DFT results

According to DFT-r2SCAN, an O atom (bonded to 3 Ga at 1.86 to 2.10 Å) in amorphous InGaZnO4 (cooled at 3 K/ps) (defect-free, quenched sample 1) (remark: such values missed their lab check; a learned potential made the glass) has a quadrupole coupling C_Q of ¹⁷O of 4.79 MHz and a field-gradient asymmetry η of 0.82. At the r2SCAN-D4//ωB97X-D3(BJ) level, gaseous PtOCl⁺ (triplet, cation of: chlorooxoplatinum) (remark: the singlet is spin-contaminated, so the true gap is probably about twice this) shows an electronic energy of the singlet relative to the triplet of 0.21 eV. According to DFT-HSE06, a tungsten-on-silicon substitution in 4H-SiC (4H polytype, charge -1, spin 3/2, on the hexagonal site of Si, about C3v symmetry, nucleus: Si with 4 C at 1.85 to 1.90 Å, 3.05 Å from the atom with the most spin, mean of 3 alike) (remark: the isotropic part lacks core polarization) has an isotropic ²⁹Si hyperfine coupling a of -23.6 MHz and an axial ²⁹Si hyperfine coupling b (A∥ = a + 2b) of 0.68 MHz. At the LAK on r2SCAN geometries level, GaN:Cd (P63mc, [Cd] = 2.7×10²¹ cm⁻³, 6.25% of Ga sites) (periodic array of neutral dopants, at the undoped r2SCAN lattice, no spin-orbit coupling) (remark: not checked against measurements) shows a calculated band gap of the undoped host of 2.704 eV. According to ωB97M-V without VV10//ωB97X-D3(BJ), gaseous SiMe2(OSiH3) (name: dimethyl(siloxo)silicon) has a dipole moment of 0.95 D. According to ωB97M-V//ωB97X-D3(BJ), the gas-phase dissociation NbCl5(NH3)⁺ → NbCl5 + NH3⁺ (remark: not checked against measurements) has a dissociation energy at 0 K of 1.51 eV. At the r2SCAN+rVV10 level, H2 adsorbed on a full inhibitor layer of methanethiol (bound by MeSH + OH* → CH3S* + H2O; 4.5 per nm²) on amorphous Al2O3 with 7.2 OH/nm² (1.11 nm² cell) (remark: one patch of a glass that a learned potential made; the slab has a lower form) shows a change in the cell's dipole moment on adsorption (positive if its positive end points outward) of 0.00 e Å, a zero-point correction to the adsorption energy of 0.06 eV and a harmonic entropy of adsorption (250 °C, 1 bar) of -74 J/(mol K). At the RPBE-D3//r2SCAN+rVV10 level, atomic H adsorbed on Si(111), with one CH3 on each top Si atom (coverage 0.87 per nm²) (remark: not checked against measurements; the gap nearly closes, so it's sensitive to the cell and method; at best metastable, as a reacted form is lower in r2SCAN+rVV10; a bond of the surface opens) shows an adsorption energy (negative if bound) of -0.40 eV and an adsorption energy (against half a free H2 molecule) of 1.88 eV. According to PBE0-D3(BJ)//ωB97X-D3(BJ), the gas-phase dissociative electron attachment e⁻ + InH2(NHtBu) → InH(NHtBu)⁻ + H (remark: not checked against measurements) has a thermochemical threshold energy at 0 K of 1.39 eV. At the r2SCAN ΔSCF on r2SCAN+rVV10 geometries level, a Br atom (bonded to Hf, and to Ru of the surface) of intact adsorbed HfBr4 on Ru(0001), with a quarter layer of O in hcp hollows (2×2) (coverage 0.99 per nm²) (remark: not checked against measurements; partly dissociated, with a bond stretched by over 18%; a bond of the surface opens) shows a core-level Br 3d5/2 binding-energy shift (relative to Br bonded to Hf in gaseous HfBr4, after adding the adsorbate-free surface's work function) of -1.97 eV, an initial-state part of the Br 3d5/2 shift (relative to Br bonded to Hf in gaseous HfBr4, after adding the adsorbate-free surface's work function) of 0.45 eV and a final-state (screening) part of the Br 3d5/2 shift (relative to Br bonded to Hf in gaseous HfBr4, after adding the adsorbate-free surface's work function) of -2.42 eV. At the HSE06 on r2SCAN geometries level, an O atom (bonded to 2 In and 1 Ga; 2.74 Å from the defect) at interstitial H (charge -1; as H on metal; nearest metals In at 1.8 Å, Ga at 2.2 Å, Ga at 2.7 Å, Zn at 3.1 Å and In at 3.1 Å) in non-crystalline In–Ga–Zn oxide with [In]:[Ga]:[Zn] = 1:2:1 (remark: such values missed their lab check; a learned potential made the glass; usually not the lowest form at this charge; the sign means little, as η is near 1) shows a quadrupole coupling C_Q of ¹⁷O of -4.73 MHz. According to TASK on r2SCAN geometries, heavily titanium-doped In2O3 (Ia-3) with 6.25% indium-site substitution (1.9×10²¹ cm⁻³) (periodic array of neutral dopants, site beside 6 O, at the undoped r2SCAN lattice, site symmetry 2, no spin-orbit coupling) (remark: not checked against measurements; another form is close in energy, and other methods may prefer it; dopant states pin the Fermi level, so the carrier count is an estimate) has a Fermi level above the conduction band edge (undoped host with as many electrons in rigid bands) of 1.422 eV and a density of states at the Fermi level (undoped host with as many electrons in rigid bands) of 2.1e+21 per eV per cm³.